Computed values

Q: What does DFT (PBEsol) give for Ga2AlNSb2 (Imm2)?
A: The electronic density of states near the Fermi level (within about 0.2 eV) is 0.137 states/eV per atom, the G$_{VRH}$ is 36.61 GPa, the Hill Young's modulus E$_H$ is 94.17 GPa, the Poisson's ratio (Voigt–Reuss–Hill average) is 0.286, the polycrystalline P-wave velocity is 4.672 km/s and the shear sound speed (polycrystalline) is 2.557 km/s.